First-principles data

Formula & Space group & Theory & Result \\
\hline
NaRuP2O7 & C2, No. 5 & r2SCAN & minimum phosphorus–oxygen bond distance d_min 1.51 Å; minimum ruthenium–oxygen bond distance d_min 2.03 Å; minimum sodium–oxygen bond distance d_min 2.21 Å \\
Sr4NiRe2O12 & R-3m, No. 166 & r2SCAN+U & volumetric mass density 6.85 g/cm³ \\
Cu3AgAu4 & Pmma, No. 51 & r2SCAN & resistivity–mean free path product along the worst axis 10.6 ×10⁻¹⁶ Ω m² \\
TiMoZn6 & P4/mmm, No. 123 & r2SCAN & DOS(EF) 0.36 per eV per atom \\